Simulation summary

At the r2SCAN+rVV10 level, a surface N atom (bonded to 2 Si, and to Ga of the adsorbate; level with the adsorbate-free surface's top heavy atom; one of 2 alike) beside reacted GaMe3 (split into CH3Ga (on N) and 2 × CH3 (on Si)) on pristine (101̄0) facet of β-phase Si₃N₄ (surface concentration Γ = 0.76 nm⁻²) (remark: other products may be lower) shows an interatomic distance between bonded N and Si atoms of 1.69 angstrom and a surface–adsorbate N–Ga bond length of 1.89 angstrom.